Computed values

* gas-phase reaction Si(CH₃)₄ + HI → SiI(CH₃)₃ + CH₄: ωB97X-D3(BJ) ΔS_r(T = 298 K, P = 1 bar) 5.9 J/(mol K), ΣZPE(products) − ΣZPE(reactants) 10.3 kJ mol⁻¹
* clean (110) surface of molybdenum, intact adsorbed WCl5, surface coverage 0.89 nm⁻²: r²SCAN on r²SCAN+rVV10 geometries (remark: at best metastable, as a reacted form is lower) work function after adsorption 5.40 eV
* a-GaZnO (Ga:Zn = 5:1), O atom (neighbours Ga at 1.83 Å (which has 4 O), Ga at 1.92 Å (5 O), Ga at 2.05 Å (5 O)), quenched, defect-free, sample ID 6: r²SCAN ΔSCF (remark: not checked against measurements; a learned potential made the glass) O 1s chemical shift in binding energy, referenced to the average of all O sites in the defect-free film -0.11 eV
* rupture of the Sn–O linkage of SnF₃–OSi(OH)₃ (a molecular model of tin silicate) on reaction with HCl in water, explicit solvation by 3 extra waters, 1 molar etchant in preassociated form, bond from metal to entering group formed first: LC-ωPBE-D3(BJ)/SMD//B3LYP-D4 (remark: this method missed its lab check; the metal has fewer neighbors than in many solids, so may react far more easily than its film; the metal may hold too few waters; ωB97M-V's barriers on metals are below measured ones; forms with a further bridge, which can be much lower, were left out) Gibbs energy of activation at 25 °C taken as the largest increase from the reactants or any preceding minimum 49.4 kJ mol⁻¹, log10 of the Eyring rate constant per bond (s⁻¹) at 25 °C and 1 M preassociated etchant 4.1